{"formula": "cubic Al4P3N", "sg": "No. 215", "xc": "DFT (LDA)", "Hill-averaged shear modulus GH [GPa]": 59.36, "isotropic Young's modulus in the Voigt–Reuss–Hill (VRH) scheme [GPa]": 150.0, "Γ-point frequency of the computational cell's topmost phonon branch [1/cm]": 526.0, "E_mix (ref. AlP and AlN, both F-43m) [meV per atom]": 181.6, "ν_VRH": 0.263, "Vickers hardness (empirical model) [GPa]": 8.964}